First-principles data

Y- and P-codoped o-HfO$_{2}$ (Pca2₁), Y at 6.25% and P at 6.25% of the cation sublattice, stress-free, one quasi-random Hf28Y2P2O64 cell by r2SCAN+rVV10 (remark: not checked against measurements) => Hill average of the bulk modulus, K$_{H}$ 175 GPa, modulus of rigidity (Hill average) 69 GPa
Zn- and W-codoped o-Hf$_{0.5}$Zr$_{0.5}$O$_{2}$ (Pca2₁), Zn at 3.12% and W at 3.12% of the cation sublattice, stress-free, one quasi-random Hf15Zr15ZnWO64 cell by LDA (remark: not checked against measurements) => Hill average of the bulk modulus, K$_{H}$ 221 GPa, modulus of rigidity (Hill average) 108 GPa
aluminum and phosphorus co-doped Hf$_{0.5}$Zr$_{0.5}$O$_{2}$, monoclinic P21/c polymorph, 6.25% and 6.25% of cation sites respectively, stress-free, one quasi-random Hf14Zr14Al2P2O64 cell by r2SCAN+rVV10 (remark: not checked against measurements; a more distorted form of the stress-free monoclinic phase is lower) => Hill average of the bulk modulus, K$_{H}$ 193 GPa, modulus of rigidity (Hill average) 86 GPa
Ca- and Nb-codoped o-HfO$_{2}$ (Pca2₁), Ca at 6.25% and Nb at 12.5% of the cation sublattice, stress-free, one quasi-random Hf26Nb4Ca2O64 cell by HSE06 (remark: not checked against measurements) => Hill average of the bulk modulus, K$_{H}$ 194 GPa, modulus of rigidity (Hill average) 103 GPa
Y- and W-codoped o-HfO$_{2}$ (Pca2₁), Y at 6.25% and W at 3.12% of the cation sublattice, stress-free, one quasi-random Hf29Y2WO64 cell by LDA (remark: not checked against measurements) => Hill average of the bulk modulus, K$_{H}$ 230 GPa, modulus of rigidity (Hill average) 115 GPa
polar orthorhombic (Pca21) Hf0.5Zr0.5O2 with La on 12.5% of the cation sites and F on 6.25% of the anion sites, stress-free, one quasi-random Hf14Zr14La4O60F4 cell by r2SCAN+rVV10 (remark: not checked against measurements) => Hill average of the bulk modulus, K$_{H}$ 198 GPa, modulus of rigidity (Hill average) 93 GPa
polar orthorhombic HfO$_{2}$ (No. 29) with Y on 12.5% of cation sites, filling adjacent cation planes perpendicular to the b axis one after another, and compensating vacancies on 3.12% of O sites, stress-free, Hf28Y4O62 cell by r²SCAN (remark: not checked against measurements) => Hill average of the bulk modulus, K$_{H}$ 203 GPa, modulus of rigidity (Hill average) 97 GPa
Al-substituted polar orthorhombic Hf$_{0.25}$Zr$_{0.75}$O$_{2}$ with Al on 12.5% of cation sites and 3.12% of the O sites vacant to compensate it, stress-free, one quasi-random Zr21Hf7Al4O62 cell by LDA (remark: not checked against measurements; a more distorted form of the stress-free polar phase is lower) => Hill average of the bulk modulus, K$_{H}$ 202 GPa, modulus of rigidity (Hill average) 84 GPa
cation–anion codoped Pca2₁ ZrO$_{2}$ (V on 3.12% of cation sites, N on 1.56% of anion sites), stress-free, one quasi-random Zr31VO63N cell by LDA (remark: not checked against measurements) => Hill average of the bulk modulus, K$_{H}$ 183 GPa, modulus of rigidity (Hill average) 100 GPa